Calculated properties

Crystal	Symmetry	Method	Result
Ag2CdSnSe3Te	Ama2	GGA-PBEsol	N(E) within ~0.4 eV of EF 0.321 states/eV per atom; energy relative to the ordered Cm structure 43.55 meV atom⁻¹
Pb2TiBiSe6	R-3	PET-OMat-S (machine-learned potential)	lowest zone-center optical phonon frequency (negative if imaginary) -56.91 1/cm